Computed values

β-Si₃N₄(0001) surface with 6.0 NH₂ and 6.0 NH groups per nm², surface N atom (bonded to 2 Si, and to Hf of the adsorbate; 1.5 Å below the adsorbate-free surface's top heavy atom) beside the adsorbed product of the step N-H* + N-Hf(NH2)3* → (N)2Hf(NH2)2* + NH3 (earlier: HfCl4 binds at N-H and loses Cl as HCl, then NH3 replaces the grafted group's Cl with NH2, releasing HCl (three times)), θ = 0.67 nm⁻² by r2SCAN on r2SCAN+rVV10 geometries (remark: the product may have lower forms) => initial-state Bader charge of N (no core hole) -2.16 e, net Bader charge of the core-ionized nitrogen atom, core-hole charge included -1.64 e